We ran r²SCAN on an O atom (bonded to 3 In and 1 Ga; to 2 In and 1 Ga without the defect; 2.40 Å from the defect) at interstitial H (charge -1; as a hydroxyl; nearest metals Ga at 2.4 Å, Ga at 2.4 Å, In at 3.0 Å, In at 3.0 Å and Zn at 3.3 Å) in amorphous In-Ga-Zn oxide (In:Ga:Zn = 3:1:1) (remark: such values missed their lab check; a learned potential made the glass; metals trap two of the electrons, and in HSE06 such forms are almost never as stable as charge +1; includes a lasting rearrangement of the glass) and found that its quadrupole coupling C_Q of ¹⁷O is 2.90 MHz and its field-gradient asymmetry η is 0.26.
When an O atom (bonded to 2 In and 2 Zn; 3.61 Å from the defect) at interstitial H (charge -1; as a hydroxyl; nearest metals Zn at 2.4 Å, Zn at 2.4 Å, Zn at 2.5 Å, Zn at 2.8 Å and In at 2.9 Å) in In-Ga-Zn oxide (amorphous, 1:1:2 metal atomic ratio) is calculated with r²SCAN (remark: such values missed their lab check; a learned potential made the glass; it may ionize in a larger cell; metals trap two of the electrons, and in HSE06 such forms are almost never as stable as charge +1; includes a lasting rearrangement of the glass), the quadrupole coupling C_Q of ¹⁷O is -2.54 MHz and the field-gradient asymmetry η is 0.60.
We ran HSE06 on r2SCAN geometries on an O atom (bonded to 2 Ga and 1 Zn; 3.81 Å from the defect) at an O vacancy holding two H (charge +2; as one H on metal and a hydroxyl; the missing O was bonded to 1 Ga and 2 Zn; nearest metals Ga at 1.7 Å, Zn at 2.1 Å, Zn at 2.1 Å, Zn at 2.9 Å and Zn at 3.8 Å) in amorphous GaZnO_x (Ga/Zn = 1/1) (remark: such values missed their lab check; a learned potential made the glass) and found that its quadrupole coupling C_Q of ¹⁷O is 5.22 MHz.
We ran LAK on r2SCAN geometries on an O atom (bonded to 2 Ga and 1 Zn at 1.83 to 1.98 Å) in amorphous GaZnO_x (Ga/Zn = 5/1) (sample 3, generated by quenching, no defect introduced) (remark: such values missed their lab check; a learned potential made the glass) and found that its quadrupole coupling C_Q of ¹⁷O is 4.39 MHz.